At the r2SCAN level, Sr₂MgGa₄Al₃ intermetallic (P4̄m2, No. 115) shows an average imaginary part of the interband relative permittivity (800–2500 nm) of 23.
At the r2SCAN level, Hf₁₀Ga₆C (hafnium gallium carbide) (P3̄1m, No. 162) shows an average imaginary part of the interband relative permittivity (800–2500 nm) of 33.
At the r2SCAN level, ZrNbGe (zirconium niobium germanide) (P4/nmm, No. 129) shows an average imaginary part of the interband relative permittivity (800–2500 nm) of 33.
At the r2SCAN level, Sc₂Pd₃Ag₄ intermetallic (C2/m, No. 12) shows an average imaginary part of the interband relative permittivity (800–2500 nm) of 26.
According to r2SCAN, LaYPd₆ intermetallic (P4/mmm, No. 123) has an average imaginary part of the interband relative permittivity (800–2500 nm) of 2.7.
According to r2SCAN, PaAs₂ (protactinium arsenide) (P4/nmm, No. 129) has an average imaginary part of the interband relative permittivity (800–2500 nm) of 17.
According to r2SCAN, Co₂RuIr intermetallic (I4̄m2, No. 119) has an average imaginary part of the interband relative permittivity (800–2500 nm) of 57.
At the r2SCAN level, Nb₄Rh₃Ir intermetallic (Pmmm, No. 47) shows an average imaginary part of the interband relative permittivity (800–2500 nm) of 24.